Compound, Symmetry, Functional, Result
AlAgFr2Cl6, "Fm-3m, No. 225", r2SCAN+rVV10, average volume per atom 26.7 Å^3/atom
Ta2GeB, P63/mmc, r²SCAN, E_form -0.55 eV per atom